Simulation summary

CoPd5As (No. 123) was studied in r²SCAN, where its mean atomic volume equals 15.3 Å^3/atom.
Within r²SCAN, Mn4PuS8 (No. 166) is found to have a mean atomic volume of 21.5 Å^3/atom.